Simulation summary

Calculations on BaGaAlS4 (space group P4/nbm) with DFT (PBEsol) yield a me* of 0.38 m0.
With DFT (r2SCAN), we obtain for Cd3Mg3S5Se (space group P3m1) a me* of 0.24 m0.
With MS-PBEl, we obtain for AsKNaRb (space group P63mc) a me* of 0.13 m0.
With MS0, we obtain for F6PdSn (space group R-3m) a me* of 0.59 m0.
With DFT-LDA, we obtain for La2MgO6Zr (space group R-3) (remark: doubtful) a me* of 1.40 m0.
Calculations on Ga2SSe2 (space group Imm2) with DFT (PBEsol) yield a me* of 0.15 m0.
Calculations on Cs2ScAlTe4 (space group C2) with hybrid DFT (HSE06) yield a me* of 1.07 m0.
Calculations on Ge2SeTe (space group R3m) with r2SCAN+rVV10 (remark: doubtful: the gap is so narrow that the bands may be inverted) yield a me* of 0.22 m0.
Calculations on Br5K2P (space group I4mm) with hybrid DFT (HSE06) yield a me* of 0.54 m0.
Calculations on CaCdSe5Zn3 (space group Imm2) with optPBE-vdW yield a me* of 0.12 m0.
With DFT (PBEsol), we obtain for LaNaOSe (space group P4/nmm) a me* of 0.30 m0.
Calculations on CaThI2Br4 (space group C2) with r2SCAN+D4 yield a me* of 1.59 m0.
With DFT (r2SCAN), we obtain for C5PbSi4 (space group I-4) a me* of 0.34 m0.
With HSE06+D3(BJ), we obtain for BiI2O2Sc (space group P4mm) a me* of 0.27 m0.
Calculations on K4SiGeSb4 (space group I222) with DFT (PBEsol) yield a me* of 0.58 m0.
Calculations on RbNaMg2Sb2 (space group P4mm) with DFT (PBEsol) yield a me* of 0.13 m0.